DFT results

orthorhombic dipotassium oxalate (#55) by r²SCAN (remark: without LO-TO splitting) -> highest optical phonon frequency at Γ 1664 cm-1
tetragonal F$_8$Fe$_2$Hf (#121) by r²SCAN+U (remark: without LO-TO splitting) -> highest optical phonon frequency at Γ 616 cm-1
trigonal ClEu$_2$H$_3$ (#164) by PBEsol+U (remark: without LO-TO splitting) -> highest optical phonon frequency at Γ 1043 cm-1
BiCr3(BO3)4 (R32) by r²SCAN+U (remark: without LO-TO splitting) -> highest optical phonon frequency at Γ 1313 cm-1
tetragonal C$_{12}$H$_{12}$Ag$_2$CoN$_8$ (#114) by r²SCAN+rVV10 (remark: without LO-TO splitting) -> highest optical phonon frequency at Γ 3262 cm-1
tetragonal CaF$_4$V (#109) by r²SCAN+U (remark: without LO-TO splitting) -> highest optical phonon frequency at Γ 477 cm-1
BaSn2O3 (Imma) by r²SCAN (remark: has imaginary modes; without LO-TO splitting) -> highest optical phonon frequency at Γ 604 cm-1
SrAg2Ta2O7 (Immm) by r²SCAN (remark: without LO-TO splitting) -> highest optical phonon frequency at Γ 761 cm-1
hexagonal Ca$_6$InN$_5$ (#193) by r²SCAN (remark: has imaginary modes; without LO-TO splitting) -> highest optical phonon frequency at Γ 698 cm-1
LiAsO3 (C2/c) by r²SCAN (remark: without LO-TO splitting) -> highest optical phonon frequency at Γ 961 cm-1
orthorhombic Dy$_2$O$_4$Sr (#62) by r²SCAN (remark: without LO-TO splitting) -> highest optical phonon frequency at Γ 619 cm-1
barium bromapatite (Ba$_5$(PO$_4$)$_3$Br) by r²SCAN (remark: without LO-TO splitting) -> highest optical phonon frequency at Γ 1069 cm-1
TiMnIrGe (F-43m) by r²SCAN (remark: without LO-TO splitting) -> highest optical phonon frequency at Γ 265 cm-1
C4H14O6P2Sn (P21/c) by r²SCAN+rVV10 (remark: without LO-TO splitting) -> highest optical phonon frequency at Γ 3163 cm-1
rhombohedral CrO$_{12}$P$_3$TiZn (#161) by r²SCAN+U (remark: without LO-TO splitting) -> highest optical phonon frequency at Γ 1248 cm-1
tetragonal ordered Ba$_{0.5}$Sr$_{0.5}$MgF$_4$ (#82) by r²SCAN (remark: without LO-TO splitting) -> highest optical phonon frequency at Γ 529 cm-1
orthorhombic BaO$_7$P$_2$Pd (#62) by r²SCAN (remark: has imaginary modes; without LO-TO splitting) -> highest optical phonon frequency at Γ 1238 cm-1
NiAs-type TiSe (P63/mmc) by r²SCAN (remark: has imaginary modes; without LO-TO splitting) -> highest optical phonon frequency at Γ 278 cm-1
vimsite (calcium metaborate dihydrate) by r²SCAN (remark: without LO-TO splitting) -> highest optical phonon frequency at Γ 3698 cm-1
trigonal BaIrNiO$_6$ (#149) by r²SCAN+U (remark: without LO-TO splitting) -> highest optical phonon frequency at Γ 717 cm-1
monoclinic Mn$_2$PtS$_6$ (#12) by r²SCAN+rVV10 (remark: without LO-TO splitting) -> highest optical phonon frequency at Γ 376 cm-1
orthorhombic BNa$_2$O$_5$U (#63) by r²SCAN+U (remark: without LO-TO splitting) -> highest optical phonon frequency at Γ 1317 cm-1
triclinic O$_{10}$Te$_2$V$_2$Zn (#2) by r²SCAN (remark: without LO-TO splitting) -> highest optical phonon frequency at Γ 904 cm-1
Sr3Cr2HfO9 (C2) by r²SCAN+U (remark: without LO-TO splitting) -> highest optical phonon frequency at Γ 850 cm-1
orthorhombic Ba$_3$NbOP$_3$ (#62) by r²SCAN+rVV10 (remark: without LO-TO splitting) -> highest optical phonon frequency at Γ 656 cm-1
orthorhombic Mg$_3$O$_8$Ta$_2$ (#64) by r²SCAN (remark: without LO-TO splitting) -> highest optical phonon frequency at Γ 885 cm-1
NaAuF4 (I4/mcm) by r²SCAN (remark: without LO-TO splitting) -> highest optical phonon frequency at Γ 580 cm-1
Ba2TeSe5 (Cm) by r²SCAN+rVV10 (remark: without LO-TO splitting) -> highest optical phonon frequency at Γ 226 cm-1
BiTiSbO6 (P-31c) by r²SCAN (remark: without LO-TO splitting) -> highest optical phonon frequency at Γ 692 cm-1
Ba2HfOS3 (Immm) by r²SCAN (remark: without LO-TO splitting) -> highest optical phonon frequency at Γ 358 cm-1
kotulskite (palladium monotelluride) (#194) by r²SCAN (remark: without LO-TO splitting) -> highest optical phonon frequency at Γ 166 cm-1
monoclinic CoF$_6$LiSr (#14) by r²SCAN+U (remark: without LO-TO splitting) -> highest optical phonon frequency at Γ 595 cm-1